We ran r2SCAN meta-GGA on Pb solute atom at the [001] symmetric tilt Σ5 (310) grain boundary in face-centred cubic Au (solute at its minimum-energy site, area per solute 0.54 nm²) and found that its smallest Pb-Au spacing around the Pb solute is 2.95 angstrom, its q_Bader of the Pb solute is 0.79 e and its Voronoi volume of the Pb solute is 22.1 Å³.